Computed values

According to RPBE//r2SCAN+rVV10, the reaction SbH3(g) → SbH2* + H* (dissociative adsorption) at the two atoms of one dimer (bare Si and bare Si) on clean Si(001) 2×1 (2.36 nm² simulation cell) (remark: r2SCAN+rVV10 missed its lab check on barriers; a lower path may exist) has an E_a from the adsorbed state of 0.46 eV, an energy of the transition state above the separated reactants of 0.10 eV and an activation energy for the back reaction of 2.07 eV.